Al3 Cu1 La3 (space group C2/m) by r²SCAN → shear modulus of elasticity 24.5 GPa, modulus of elasticity in tension 62.6 GPa, lateral contraction ratio ν 0.28, theoretical density 5.38 g cm⁻³, inverse volume compressibility 41.8 GPa, AU 2.1
Ca2InRh3O8 (space group R3m) by r2SCAN shifted to the HSE06 gap → calculated E_onset − Eg 0.01 eV, photon energy hν at the 10 per micron onset of direct absorption 3.03 eV, α_direct at λ = 589 nm 2.0 per μm, ideal solar cell efficiency for a 0.5 μm thick absorber with direct absorption only 20.7 %
O6 Pd1 Rh1 Te1 (space group P3̄1c) by r²SCAN → ΔEf -0.8 eV per atom
Cu1 Ir1 Ni2 (space group Cmmm) by r²SCAN (remark: metallic, and in good metals electrons carry most of the heat) → Pugh's ductility index (B/G) 2.26, longitudinal speed of sound 5.39 km s⁻¹, transverse sound velocity 2.84 km s⁻¹, vm 3.18 km s⁻¹, θ_Debye 416 K, minimum lattice thermal conductivity 1.2 W m-1 K-1